{"formula": "SnPbTl2", "sg": "P4mm", "xc": "r²SCAN+rVV10", "N(EF) including spin-orbit coupling [per eV per atom]": 0.46}
{"formula": "Cu4Te2SeS", "sg": "I-42m", "xc": "r²SCAN", "N(EF) including spin-orbit coupling [per eV per atom]": 0.63}